crystal  symmetry  method  electron effective mass [m₀]
BiGaO<sub>3</sub>  #14  mBEEF  1.09